With v2-sregTM, we obtain for N incorporated on the S sublattice (next to 1 Co and 3 Ni) in Ni4CoFeS8 (#119) (1 out of 16) a density of states within about 0.4 eV of the Fermi level of 0.533 states/eV per atom. Calculations on a neutral Cr self-interstitial in Pd5CrP (#123) (supercell size: 28 atoms) with LDA yield a density of states within about 0.4 eV of the Fermi level of 0.678 states/eV per atom, a spin polarisation near the Fermi level of 67.49 %, a net spin moment of the cell of 18.07 μB and a largest spin moment on one atom of 3.372 μB. Calculations on a neutral H interstitial in RhPd8 (I4/mmm) (27-atom cell) with PBEsol yield a density of states within about 0.4 eV of the Fermi level of 1.666 states/eV per atom. Calculations on the neutral Ni vacancy in AgNiMg2 (#225) (supercell size: 32 atoms) with MS-PBEl yield a density of states within about 0.4 eV of the Fermi level of 0.422 states/eV per atom. With LDA, we obtain for Cd substituting for Ga in Ti4NiGaN2 (P-6m2) (1 in 4) a density of states within about 0.4 eV of the Fermi level of 0.681 states/eV per atom. With LDA, we obtain for Se substituting for Te in Sc2AsTe (R-3m) (1 in 7) a density of states within about 0.4 eV of the Fermi level of 0.467 states/eV per atom. With mTASK, we obtain for Ru7Ba2O18 (#2) (remark: doubtful) a density of states within about 0.4 eV of the Fermi level of 0.275 states/eV per atom, a spin polarisation near the Fermi level of -13.56 % and a largest spin moment on one atom of 1.745 μB. With r2SCAN+rVV10, we obtain for Ge14SbSe20 (#148) a density of states within about 0.4 eV of the Fermi level of 0.381 states/eV per atom. Calculations on mu-Fe6Ta7 with PBEsol yield a density of states within about 0.4 eV of the Fermi level of 1.055 states/eV per atom, a spin polarisation near the Fermi level of -12.10 % and a largest spin moment on one atom of 1.240 μB. With WC, we obtain for a neutral Ru self-interstitial in Al12NiRu (#38) (supercell size: 28 atoms) a density of states within about 0.4 eV of the Fermi level of 0.386 states/eV per atom. With BEEF-vdW, we obtain for a neutral In-on-Te antisite in Y10In3Te3 (P-62m) (32-atom cell) a density of states within about 0.4 eV of the Fermi level of 0.881 states/eV per atom. With optB88-vdW, we obtain for a neutral Pd-on-Zr antisite (5-fold site) in HfZr2Pd4As4 (P1) (33-atom cell) a density of states within about 0.4 eV of the Fermi level of 0.382 states/eV per atom.